Task: estimate the DFT (r2SCAN) result for a Zn atom (neighbours O at 1.92, 1.99, 2.01 and 2.01 Å; H at 1.76 Å; nearest metal Zn at 2.79 Å; 1.76 Å from the defect) at interstitial H (charge 0; as H on metal; nearest metals Zn at 1.7 Å, Zn at 1.8 Å, In at 2.4 Å, Zn at 2.5 Å and In at 3.2 Å) in am-InGaZnO₄ (remark: a learned potential made the glass; the isotropic part lacks core polarization; this form is never the stable one in HSE06).
Answer: isotropic ⁶⁷Zn hyperfine coupling -43.9 MHz, principal ⁶⁷Zn hyperfine value (smallest in size) -28.1 MHz, principal ⁶⁷Zn hyperfine value (middle in size) -46.8 MHz and principal ⁶⁷Zn hyperfine value (largest in size) -56.7 MHz

Q: What does CCSD(T)//ωB97X-D3(BJ) give for the gas-phase dissociation AsH(iPr) → As(iPr) + H (remark: not checked against measurements)?
A: The bond dissociation energy at 0 K is 2.90 eV.

Task: estimate the r2SCAN ΔSCF on r2SCAN+rVV10 geometries result for an S atom (in OS; bonded to O, and to 2 Ir of the surface) of reacted SOCl2 (split into OS (on Ir) and 2 × Cl (on Ir)) on uncovered (111) face of iridium (adsorbed at an areal density of 0.98/nm²) (remark: not checked against measurements; other products may be lower).
Answer: core-level S 2p3/2 binding-energy shift (relative to S bonded to O and 2 Cl in gaseous SOCl2, after adding the adsorbate-free surface's work function) -5.47 eV, initial-state part of the S 2p3/2 shift (relative to S bonded to O and 2 Cl in gaseous SOCl2, after adding the adsorbate-free surface's work function) -1.78 eV and final-state (screening) part of the S 2p3/2 shift (relative to S bonded to O and 2 Cl in gaseous SOCl2, after adding the adsorbate-free surface's work function) -3.69 eV

Q: What does r2SCAN+rVV10 give for the reaction HfCp(NMe2)3 → C11H22HfN3* + H* (by C-H scission; HfCp(NMe2)3 = (cyclopentadienyl)tris(dimethylamido)hafnium) at a full inhibitor layer of trimethoxy(propyl)silane (bound by Si(nPr)(OMe)3 → SiC5H13O2* + CH2O* + ½ H2; 2.0 per nm²), less one molecule per cell, on clean (110) facet of W (1.48 nm² supercell) (remark: not checked against measurements; the reference layer relaxed to a lower form)?
A: The transition-state energy (relative to the separated reactants) is -1.29 eV, the activation barrier (from the adsorbed state) is 0.56 eV, the shift of the transition-state energy by the inhibitor (inhibited less uninhibited surface, each at its best site) is 1.93 eV and the reaction energy (from the separated reactants to the adsorbed products) is -2.45 eV.

Task: estimate the scalar-relativistic r2SCAN result for an isolated system of one neutral potassium atom and one neutral palladium atom (lowest-energy state found, with respect to the isolated atoms) (remark: not checked against measurements).
Answer: interaction energy (0.25 Å apart) 9170.4 eV, interaction energy (0.3 Å apart) 6117.5 eV, interaction energy (0.35 Å apart) 4167.3 eV, interaction energy (0.4 Å apart) 2904.6 eV, interaction energy (0.45 Å apart) 2093.3 eV and interaction energy (0.5 Å apart) 1548.1 eV

Q: What does transition-state theory on r2SCAN+rVV10 with RPBE's prefactor give for an isolated Mo adatom on Co(0001) whose top layer contains Bi at a fraction of 1/4 (remark: not checked against measurements; the adatom is metastable, as it's lower once it enters or rearranges the surface; the added element's arrangement is assumed; the prefactor is assumed, and may be tenfold off)?
A: The rate per path of exchange with a surface atom (25 °C) is 74000 s⁻¹, the rate per path of exchange with a surface atom (100 °C) is 2.4e+06 s⁻¹, the rate per path of exchange with a surface atom (250 °C) is 1.2e+08 s⁻¹ and the rate per path of exchange with a surface atom (400 °C) is 1.1e+09 s⁻¹.

Q: What does G0W0 from r2SCAN + r2SCAN relaxation energies give for a Pᵢ center in tetragonal O₃PbTi [P4mm] (remark: a lower state may be missing; an unsure finite-size correction; a charge may not be stable; the host's gap is unsure; not converged with the cell's size; not checked against measurements)?
A: The transition level above valence band (+5/+4) is 1.61 eV and the transition level above valence band (+4/+3) is 1.38 eV.

Q: What does DFT-PBEsol give for ZrB2 [P6/mmm] (AlB2-type structure, in shear on (10-11) along [-12-10], other stresses relaxed)?
A: The true shear stress (at 21% shear strain) is 43.8 GPa, the true shear stress (at 24.5% shear strain) is 46.8 GPa, the true shear stress (at 26.5% shear strain) is 47.4 GPa, the true shear stress (at 28% shear strain) is 47.2 GPa, the true shear stress (at 28.9% shear strain) is 46.5 GPa and the true shear stress (at 29.8% shear strain) is 45.1 GPa.

Q: What does rev-vdW-DF2//r2SCAN+rVV10 give for the reaction N-H* + MoO2Cl2 → N-MoO2Cl* + HCl at a full inhibitor layer of benzotriazole (bound by benzotriazole + NH2* → C6H4N3* + NH3; 3.4 per nm²) on amorphous Si₃N₄ surface with 4.3 NH₂ nm⁻² and 4.3 NH nm⁻² (1.16 nm² supercell) (remark: not checked against measurements; a higher saddle may lie on the way; an unconfirmed saddle; its edge-sharing tetrahedra may be unusually reactive; one patch of a glass that a learned potential made; the slab has a lower form)?
A: The transition-state energy (relative to the separated reactants) is 1.11 eV and the activation barrier (from the adsorbed state) is 1.69 eV.

Task: estimate the RPBE//rev-vdW-DF2 result for SiH₃ adsorbate on the silicon-terminated (111) face of TiSi₂ in the C54 structure (remark: the same calculation in rev-vdW-DF2 missed its lab check).
Answer: formation energy (against SiH4(g) and H2(g)) 0.02 eV

Q: What does ωB97M-V/SMD//B3LYP-D4 with no outer waters give for [CdF₄]²⁻ dissolved in water (T-4 geometry, singlet spin state)?
A: The intrinsic atomic orbital charge on Cd is 1.61 e and the mean intrinsic atomic orbital charge per F ligand is -0.90 e.

Q: What does LDA on r2SCAN+rVV10 geometries give for Be_Zn substitutional defect at the 180° DW on (213̄0) in wz-ZnO (IDB*, kink density 1 per 2.5 cells, wall displacement via kink migration, charge 0, wall coverage one defect per 89 Å²) (remark: not checked against measurements)?
A: The barrier for the wall to step through the defect (easier direction) is 0.730 eV, the barrier for the wall to step through the defect (harder direction) is 0.732 eV, the highest overall climb for the wall to pass the defect (easier direction) is 0.730 eV, the highest overall climb for the wall to pass the defect (harder direction) is 0.749 eV and the barrier for the same area of wall without the defect is 0.524 eV.

Task: estimate the hybrid DFT (HSE06) result for P21/c monoclinic HfO₂ doped with Zr on 25% of cation sites, dopants filling adjacent cation planes in turn, planes normal to b of the polar phase (Hf₂₄Zr₈O₆₄ supercell, cell shape and volume relaxed to zero stress).
Answer: theoretical band gap (counting any defect levels) 5.57 eV

Task: estimate the PBE0-D3(BJ)/SMD//B3LYP-D4 result for Ge-Ge bond cleavage by aqueous HF in the GeH(SiH₃)₂-GeH₃ cluster model of SiGe (with 3 extra water molecules treated explicitly, 1 mol L⁻¹ etchant, direct pathway involving no adduct) (remark: this method missed its lab check; ωB97M-V's barriers for Ge and SiGe are far above those from measured etch rates).
Answer: Gibbs energy barrier at 25 °C (largest rise from the reactants or any minimum reached first) 174.8 kJ/mol and log10 of the Eyring rate per bond in s⁻¹ (25 °C, 1 mol/L of etchant) -17.8

Q: What does optB88-vdW//rev-vdW-DF2 give for HN(CH₃)₂* on Ni/Si-terminated NiSi(111) (remark: the same calculation in rev-vdW-DF2 missed its lab check)?
A: The adsorption energy (negative if bound) is -1.55 eV and the formation energy (against CH4(g), NH3(g) and H2(g)) is 0.33 eV.

Q: What does r2SCAN+rVV10 give for a C atom (bonded to 3 H and Si; one of 3 alike) of intact adsorbed SiMe3Cl on bare monoclinic HfO2(-111) (coverage 0.76 per nm²) (remark: at best metastable, as a reacted form is lower)?
A: The bond length C-H is 1.09 Å, the bond length C-Si is 1.86 Å and the height above the adsorbate-free surface's top heavy atom is 4.2 Å.

Task: estimate the transition-state theory on ωB97M-V//r2SCAN+rVV10 with a CCSD(T) cluster correction result for the reaction Cl* + H* → HCl(g) (recombinative desorption; both atoms leave one Si atom) with both atoms from the first of two neighbouring top atoms that aren't dimerised (SiH-Cl and GeH-H) on Si(001)-(2×1):H surface, apart from the reacting sites (2.36 nm² surface cell) (remark: r2SCAN+rVV10 missed its lab check on barriers).
Answer: log10 of the rate constant of crossing the barrier in s⁻¹ (400 °C) -7.8, log10 of the rate constant of crossing the barrier in s⁻¹ (600 °C) -2.8, log10 of the rate constant of crossing the barrier in s⁻¹ (800 °C) 0.3 and log10 of the rate constant of crossing the barrier in s⁻¹ (1000 °C) 2.5

Task: estimate the ωB97M-V//ωB97X-D3(BJ) result for gaseous Co(CO)2(NO)(NH3) (name: amminedicarbonyl(nitrosyl)cobalt) (remark: spin-contaminated).
Answer: change in the cation's energy on relaxing from the neutral's geometry -0.56 eV

Q: What does r2SCAN+rVV10 give for the reaction O-H* + Ti(NMe2)4 → O-Ti(NMe2)3* + HNMe2 (Ti(NMe2)4 = tetrakis(dimethylamido)titanium) at a full inhibitor layer of acetic acid (bound by AcOH + OH* → C2H3O2* + H2O; 3.4 per nm²), less one molecule per cell, on amorphous SiO2 with 4.1 OH per nm² (1.45 nm² cell) (remark: not checked against measurements; one patch of a glass that a learned potential made; the separated products may be too high; the slab has a lower form)?
A: The reaction energy (from the separated reactants to the separated products) is -0.98 eV.

Task: estimate the ωB97M-V/SMD//B3LYP-D4 result for the aqueous cleavage of the Si-O bond of SiF3-OB(OH)2 (a cluster model of borosilicate glass) by OH⁻ (3 further explicit waters, etchant at 1 mol/L, associative path) (remark: this method missed its lab check).
Answer: electronic energy of the product complex relative to the separated reactants -166.0 kJ/mol

Q: What does rev-vdW-DF2 give for AlI₂ adsorbed on the Mo (321) facet (remark: a bond is so stretched that an adsorbate may be little more than its pieces; some starts fell apart, so it may be short-lived)?
A: The shortest bond from adsorbate Al to surface Mo is 2.59 Å, the shortest bond from adsorbate I to surface Mo is 2.81 Å and the Al-I bond length within the adsorbate is 2.52 Å.

Task: estimate the r2SCAN+rVV10 result for BF₃ on clean CoSi₂(111) with a Si-Co-Si trilayer termination (coverage 0.91 × 10¹⁴ cm⁻², molecular state) (remark: at best metastable, as a reacted form is lower in r2SCAN+rVV10).
Answer: deformation energy of the surface 0.00 eV, deformation energy of the adsorbate 0.01 eV, interaction energy of the deformed adsorbate and surface -0.26 eV, nonlocal dispersion term of the adsorption energy -0.15 eV, zero-point energy change on adsorption 0.01 eV and highest harmonic wavenumber of the adsorbate 1439 cm-1

Q: What does DFT (r2SCAN) give for ZnO:Nb (P63mc, [Nb] = 1.2×10²¹ cm⁻³, 2.78% of Zn sites) (periodic array of neutral dopants, at the undoped r2SCAN lattice, site symmetry m, no spin-orbit coupling) (remark: not checked against measurements; another form is close in energy, and other methods may prefer it; one dopant per cell can't show mixed charge states; dopant states pin the Fermi level, so the carrier count is an estimate)?
A: The number of free electrons per dopant is 1.3.

Task: estimate the HSE06 + Boltzmann transport with a constant relaxation time result for CuPSiZr [P4/nmm] (structure optimized with r2SCAN) (remark: the same calculation in r2SCAN missed its lab check on Hall coefficients for a constant mean free path; a component's sign depends on the scattering that is assumed; so anisotropic that a polycrystal's value can lie far from the mean).
Answer: ordinary weak-field Hall coefficient at 295 K (negative if electron-like) (field along a) -8.67 ×10⁻¹⁰ m³/C, ordinary weak-field Hall coefficient at 295 K (negative if electron-like) (field along c) 3.79 ×10⁻¹⁰ m³/C and ordinary weak-field Hall coefficient at 295 K (negative if electron-like) (averaged over directions) -4.51 ×10⁻¹⁰ m³/C